formula  system  method  remark  result
SiH2 adsorbed on bare α-Al2O3(0001)  coverage 0.73 per nm², intact  r²SCAN+rVV10  at best metastable, as a reacted form is lower in r2SCAN+rVV10  shortest interfacial Si-Al bond, adsorbate Si to substrate Al 2.32 Å; shortest interfacial Si-O bond, adsorbate Si to substrate O 1.81 Å; largest-magnitude change in Si-H bond length on adsorption (signed) -0.037 Å
freestanding HfO2 membrane with (110) faces and 7 cation layers, derived from the polar oIII polymorph (Pca2_1)  bulk P ∥ c, clean slab  r²SCAN+rVV10  not checked against measurements; the k-mesh can miss a band edge  χ (from bulk CBM, face with higher E_vac) 1.36 eV; EA (bulk band edge, lower-vacuum-level surface) 1.24 eV
monoclinic HfO2(010) between TiN(001) electrodes  Ti atom (bonded to 1 H at 1.85 Å and 5 N at 2.01 to 2.18 Å; bonded to the added H; in the electrode's outer plane) at interstitial H (1.7 Å into the monoclinic HfO2(010) from the electrode's outer plane) in a stack  r²SCAN ΔSCF  atoms' shifts narrowly missed their lab check; one small model of the interface; the stack has a lower, rebuilt form; includes a wider rearrangement of the stack; atoms move off their sites  Ti 2p BE shift vs. the same atom without the defect -0.15 eV
gaseous BMe2(OEt)  name: ethoxydimethylborane  PBE0-D3(BJ)//ωB97X-D3(BJ)  not checked against measurements  ionization energy without geometry relaxation 10.03 eV; adiabatic ionization energy (AIE) 9.27 eV
clean Ru(0001)  band of the rock of CH3 bonded to three Ru (mixed with the antisymmetric C-H stretch of CH3 bonded to three Ru; the higher in wavenumber of 2 such; one mode per cell) at the reacting site before the step Me* + H* → CH4 (earlier: CH4 dissociates at a bond to H), lateral cell size 1.0 nm²  GGA-PBEsol  such values missed their lab check in r2SCAN+rVV10  vibrational frequency in the harmonic approximation 545 cm-1
fluorite calcium fluoride  Ge(Ca)  DD-RSH-CAM  the host's gap may be too wide  (+2/0) thermodynamic transition level above the valence band edge 7.58 eV; (+2/0) thermodynamic transition level below the conduction band edge 5.76 eV; (0/−1) thermodynamic transition level above the valence band edge 10.52 eV; (0/−1) thermodynamic transition level below the conduction band edge 2.82 eV; (−1/−3) thermodynamic transition level above the valence band edge 11.00 eV; (−1/−3) thermodynamic transition level below the conduction band edge 2.34 eV
InGaZnO4 in a low-density amorphous state at 4.75 g/cm³  Ga atom (bonded to 4 O; 3.46 Å from the defect) at interstitial H (charge -1; as a hydroxyl; nearest metals Zn at 2.3 Å, Ga at 2.3 Å, In at 2.6 Å, In at 2.8 Å and In at 2.8 Å)  r²SCAN  not checked against measurements; a learned potential made the glass; it may ionize in a larger cell; metals trap two of the electrons, and in HSE06 such forms are almost never as stable as charge +1; includes a lasting rearrangement of the glass; without the cell's charged background, about 0.2 eV higher per unit of positive charge; with the core hole its sign may differ  initial-state Ga 1s binding energy relative to the average for gallium in the defect-free film -0.13 eV; initial-state chemical shift of the Ga 1s XPS binding energy from the same atom's defect-free value -0.11 eV
the aqueous conversion of [LaCl2(H2O)7]⁺ (tricapped trigonal prismatic, singlet) to [LaCl2(H2O)6]⁺ (dodecahedral, singlet)  balanced by liquid water  ωB97M-V/SMD//B3LYP-D4 with 12 explicit outer waters and a learned potential's vibrations  not checked against measurements; unsure by about 10 kJ/mol; a species often fell apart among outer waters  standard ΔG at 25 °C 12.0 kJ mol⁻¹